TiZrSe3Te (space group No. 8) (pressurized to 4.5 GPa) was studied in PBEsol+DMFT, where its largest lasting moment of a d shell in the paramagnet equals 0.055 μB, its largest instantaneous moment of a d shell equals 1.507 μB and its mass enhancement of the quasiparticles equals 1.072.
Within r2SCAN meta-GGA, Al8Rh5Ir (space group No. 10) (+1.5% equibiaxial strain in (001)) is found to have a volume of 15 Å³/atom.
InFe2Hf (space group No. 123) was studied in r2SCAN meta-GGA (remark: doubtful), where its energy of formation equals 0.1 eV/atom.
Within r2SCAN meta-GGA, an atomically thin sheet of InI3 is found to have an ionization energy of 6.7 eV.
Within DFT-LDA, GaCu2Mn (space group No. 216) is found to have an energy of formation of 0.1 eV/atom.
Na6Si2O7 (space group No. 13) was studied in HSE06 hybrid DFT, where its theoretical smallest direct gap equals 5.128 eV.
Within DFT-LDA, Sc2Sr2O5 (space group No. 123) (under uniaxial strain of -1% in the [100] direction) is found to have a mean electron mass of 0.75 m_e.
YRuIr (space group Imma) was studied in PET-MAD-S 1.6 (machine-learned potential) (remark: without LO-TO splitting), where its top optical phonon equals 229 cm-1.
CaTlO6I (space group P312) was studied in DFT (PBEsol), where its lowest optical phonon at the zone centre (negative if imaginary) equals 51.57 cm⁻¹.
Within DFT (PBEsol), MgCd3SSe3 (space group No. 156) is found to have a lowest optical phonon at the zone centre (negative if imaginary) of 27.25 cm⁻¹.
La2TiN2Se2 (space group I4/mmm) was studied in HSE12s, where its theoretical smallest direct gap equals 1.083 eV.
Within PBE0, CrSiS3 (space group No. 148) (remark: not the ground state) is found to have a net moment of 0.6 μB/atom.
AuAgS4 (space group P2/c) (+2% biaxial strain in the (001) plane) was studied in DFT (PBEsol), where its energy relative to the unstrained cell equals 3.512 meV/atom and its mean in-plane stress, positive in tension equals 1.452 GPa.
Within GFN1-xTB (tight binding), ordered Ge0.5Si0.5C (space group No. 160) is found to have a density of states within about 0.2 eV of the Fermi level of 0.202 states/eV per atom.
GaNi2S3 (space group No. 9) was studied in PET-OMat-S (machine-learned potential), where its energy of formation equals -0.5 eV/atom.
AgBa2LiAs2 (space group No. 187) was studied in PET-OMAD-S (machine-learned potential), where its bulk modulus equals 43 GPa.
NiPt4Ti5Ge5 (space group No. 160) (pressurized to 1.5 GPa) was studied in PET-OMat-S (machine-learned potential), where its volume equals 17 Å³/atom.
Zr2FeIr (space group P4/mmm) was studied in MACE-MPA-0 (machine-learned potential), where its volume equals 17 Å³/atom.
Within r2SCAN meta-GGA, chalcopyrite SnCdAs2 (under uniaxial strain of -1% in the [100] direction) is found to have a volume of 28 Å³/atom.
SrLa2Se2F4 (space group I4/mmm) (on the lattice of SrLa2S2F4) was studied in DFT (PBEsol), where its bulk modulus equals 110 GPa.
CoC4N2H4F2 (space group No. 65) was studied in r2SCAN+rVV10 (remark: not the ground state), where its largest spin moment on one atom equals 2.755 μB.
Mg2CdI6 (space group C2/m) was studied in MACE-MPA-0+D3(BJ) (machine-learned potential), where its energy of formation equals -1.2 eV/atom.
Within DFT (PBEsol), a sheet of NpTeO5 is found to have a net moment of 0.1 μB/atom.
GaCoIrV (space group No. 216) was studied in N12, where its density of states within about 0.2 eV of the Fermi level equals 0.543 states/eV per atom, its mean Fermi velocity equals 1.660 10⁵ m/s, its spin polarisation near the Fermi level equals 95.20 % and its largest spin moment on one atom equals 1.274 μB.